Computed values

DFT (LDA) run on Sb4S3Se3 (Pm, No. 6), isolated sheet, 2-layer-thick film finished: cleavage energy E_cl = 0.34 J/m^2
SevenNet-l3i5+D3(BJ) (machine-learned potential) run on Hf2SnS2Se4 (Cm) finished: bulk modulus B_0 = 34 GPa
DFT (LDA) run on Na2IrO3 (C2/m), Al substituting for Ir, 25% Al (remark: doubtful) finished: near-Fermi-level density of states (DOS, window half-width ≈ 0.4 eV) = 0.508 states/eV per atom, DOS spin polarization near E_F = -5.45 %, total magnetic moment per cell = 0.806 μ_B
DFT-PBEsol run on Al3In (I4/mmm, No. 139) finished: near-Fermi-level density of states (DOS, window half-width ≈ 0.4 eV) = 0.421 states/eV per atom
DFT-PBEsol run on Co6Cu (R-3m), (11-20) surface, 3.7 Å film finished: surface energy = 2.78 J/m^2
GLLB-SC run on HgZnS2 (P3m1, No. 156) finished: harmonic average of the effective mass of holes over crystal directions = 0.337 m_e
MACE-MPA-0 (machine-learned potential) run on Au2Cu2In3Sn (P3m1, No. 156) finished: bulk modulus B_0 = 67 GPa
DFT-r2SCAN run on PdNiSi2 (0 0 1) (P21/m, No. 11), film thickness 11.9 Å finished: near-Fermi-level density of states (DOS, window half-width ≈ 0.2 eV) = 0.407 states/eV per atom
DFT (LDA) run on AlB2P3 (Cmc21, No. 36), P(B)^× defect, simulation box of 72 atoms finished: calculated largest eigenvalue gap in the neighborhood of the Fermi level = 0.584 eV, calculated energy separation between the highest filled and lowest empty states = 0.000 eV
PBE0@PBE run on zinc blende SiGe (1 1 0) (F-43m, No. 216), 11.8 Å layer with hydrogen surface passivation finished: ionisation energy = 5.14 eV
revPBE run on Pb5Se2Te3 (0 1 0) (C2/m, No. 12), film thickness 9.5 Å finished: calculated smallest direct gap = 0.871 eV
DFT-PBE run on MgZnF4 (Cmmm, No. 65) finished: electron effective mass m* = 0.51 m_e
PBE+D3(BJ) run on GaAl3O6 (R3, No. 146), Zn(Al) defect (site 1 of 3), 1/12 substitution (remark: doubtful: it includes the strain energy of another functional's geometry) finished: substitution energy E_sub = 6.04 eV
DFT-PBEsol run on CoRhAl6 (P-6m2, No. 187) finished: near-Fermi-level density of states (DOS, window half-width ≈ 0.4 eV) = 0.234 states/eV per atom
DFT-PBE run on GeSi3O8 (Cmmm, No. 65), Va(Si)^× defect (site 1 of 2), simulation box of 24 atoms finished: mean outward NN displacement Δr around the defect = 0.126 Å, maximum host-atom displacement = 0.173 Å
DFT-PBEsol run on Ru, slab cut parallel to the (10-10) plane, thickness: approx. 7 Å finished: near-Fermi-level density of states (DOS, window half-width ≈ 0.2 eV) = 1.429 states/eV per atom